Computed values

When hexagonal Bi2Ge2Te5 (space group P-3m1, #164) is calculated with DFT (LDA), the volume is 29.8 Å³/atom.